| Compound | System | Functional | Remark | Computed gap between the doped cell's filled and empty bands (at the sampled k-points) [eV] |
|---|---|---|---|---|
| diamond-structure Si (Fd-3m) in which S replaces 0.781% of the atoms (N_S = 3.9×10²⁰ cm⁻³) | periodically doped with neutral impurities, r2SCAN cell parameters from before doping, excluding SOC | TASK on r2SCAN geometries | not checked against measurements; its carriers are neither clearly free nor bound | 0.022 |
| Re-doped 2H-MoTe2 (P63/mmc) with 3.12% of Mo sites substituted (4.1×10²⁰ cm⁻³) | bulk vdW solid, neutral dopant array, undoped-host lattice parameters from r2SCAN+rVV10, site point group mm2, SOC off | r2SCAN on r2SCAN+rVV10 geometries | not checked against measurements; another form is close in energy, and other methods may prefer it; other states lie between the host-like edges | 0.295 |
| P63mc 4H-SiC with 2.78% Ti occupancy of the Si sublattice (1.3×10²¹ cm⁻³) | charge-neutral periodic doping, quasicubic site bonded to 4 carbon atoms, cell fixed to the undoped r2SCAN lattice, dopant site symmetry 3m, no spin-orbit interaction | HSE06 on r2SCAN geometries | not checked against measurements; another form is close in energy, and other methods may prefer it; other states lie between the host-like edges | 3.035 |
| β-Ga2O3 (C2/m) with Re on 4.17% of the Ga sites (1.6×10²¹ cm⁻³) | periodic array of neutral dopants, site beside 6 O, at the undoped r2SCAN lattice, site symmetry m, no spin-orbit coupling | HSE06 on r2SCAN geometries | not checked against measurements; other states lie between the host-like edges | 0.199 |
| Pb-doped InP (F-43m, 6.25% of In sites substituted, 1.2×10²¹ cm⁻³) | periodically arranged neutral impurities, cell dimensions from r2SCAN+rVV10 for the undoped crystal, no spin-orbit interaction | HSE06 on r2SCAN geometries | not checked against measurements; a negative gap means that bands overlap; its carriers are neither clearly free nor bound | -0.074 |